r2SCAN run on rhombohedral Cd1 Cl12 Cs4 Sc2 [R-3m] finished: formation energy per atom = -2.26 eV per atom
PBEsol+D3 run on monoclinic PbO2 (lead dioxide) [C2/m] (remark: doubtful: it includes the strain energy of another functional's geometry) finished: formation energy per atom = -0.93 eV per atom [observed: PbO2 (plattnerite, P42/mnm): formation enthalpy = -277.4 kJ/mol (298.15 K)]
WC run on tetragonal Al4 Fe1 Ir2 [P42/mmc] (remark: doubtful: it includes the strain energy of another functional's geometry) finished: formation energy per atom = -0.63 eV per atom
HSE06+D3(BJ) run on trigonal Al2 Ga2 S1 Se5 [P-3m1] (remark: doubtful: it includes the strain energy of another functional's geometry) finished: formation energy per atom = -0.77 eV per atom
LDA run on orthorhombic B2 Ba1 Ga2 O7 [Cmcm] (remark: doubtful: it includes the strain energy of another functional's geometry) finished: formation energy per atom = -2.60 eV per atom
r2SCAN run on tetragonal Al2 Mo5 Ti1 [P-4m2] finished: formation energy per atom = -0.29 eV per atom
r2SCAN run on tetragonal C5 Ta4 [I4/m] finished: formation energy per atom = -0.27 eV per atom
MACE-MPA-0 (machine-learned potential) run on monoclinic Ag1 In1 Te3 Zn1 [Cm] finished: formation energy per atom = -0.37 eV per atom
r2SCAN run on Hf9Pd11 [I4/m] finished: formation energy per atom = -0.69 eV per atom
r²SCAN+rVV10 run on hexagonal Bi2 Hf6 Ni1 [P-62m] finished: formation energy per atom = -0.33 eV per atom
PET-OMat-S (machine-learned potential) run on trigonal Hg5 Pb1 S6 [P3m1] finished: formation energy per atom = -0.16 eV per atom
SevenNet-0 (machine-learned potential) run on cubic Cs2 I6 Na1 Yb1 [Fm-3m] finished: formation energy per atom = -1.50 eV per atom
SevenNet-l3i5+D3(BJ) (machine-learned potential) run on H2AlCl5 [P1] finished: formation energy per atom = -1.08 eV per atom
MS1 run on hexagonal Ag1 Ga2 Mg6 [P-62m] finished: formation energy per atom = -0.18 eV per atom
r2SCAN run on cubic Au3 Cr1 [Pm-3m] finished: formation energy per atom = -0.06 eV per atom
vdW-DF2 run on triclinic Cu1 Mg3 N8 Ti4 [P1] (remark: doubtful: it includes the strain energy of another functional's geometry) finished: formation energy per atom = -1.26 eV per atom
PBEsol run on monoclinic Co4 Ni1 Rh3 [Pm] finished: formation energy per atom = 0.07 eV per atom
PET-OMAD-S (machine-learned potential) run on orthorhombic C1 Si5 [Fmmm] finished: formation energy per atom = 0.44 eV per atom
r2SCAN run on tetragonal Co4 Pt1 Si5 [P4/m] (remark: doubtful: it includes the strain energy of another functional's geometry) finished: formation energy per atom = -0.26 eV per atom
BEEF-vdW run on tetragonal In2 Pd3 Sc1 [P4/mmm] finished: formation energy per atom = -0.64 eV per atom
vdW-DF-C09 run on trigonal Hg6 Se5 Te1 [P-3m1] (remark: doubtful: it includes the strain energy of another functional's geometry) finished: formation energy per atom = -0.23 eV per atom
PBEsol run on PtAuNiGa [P4/nmm] finished: formation energy per atom = -0.28 eV per atom
r2SCAN run on orthorhombic Al1 Co6 Ga5 [Cmmm] finished: formation energy per atom = -0.24 eV per atom
vdW-DF-cx run on Pt5Au [P4/mmm] finished: formation energy per atom = 0.03 eV per atom